Calculated properties

[optB88-vdW] V2NbTa2C5 (I4/mmm, no. 139): density of states within about 0.2 eV of the Fermi level = 0.478 states/eV per atom
[HSE06 hybrid DFT] VPd3, thin (111)-oriented layer, ≈11 Å thick, Pd → Zn substitution at the outermost Pd sites: density of states within about 0.2 eV of the Fermi level = 0.449 states/eV per atom, spin polarisation near the Fermi level = 24.10 %, largest spin moment on one atom = 2.712 μB
[DFT (PBEsol)] ZrTa2SiC4 (P3m1, no. 156), (11-20)-oriented surface, 8.4 Å thin film: density of states within about 0.2 eV of the Fermi level = 0.312 states/eV per atom
[TM] HfTaSi, thin (001)-oriented layer, about 7 Å thick, orientation given in the ordered crystal's axes, with niobium in place of the outermost hafnium: density of states within about 0.2 eV of the Fermi level = 0.543 states/eV per atom